EV93 predicts that Al2 Ga1 P3 (Cc) (uniaxially strained by +2% along [100], zero transverse strain) has a hole effective mass m_h* harmonically averaged over directions of 0.349 m0.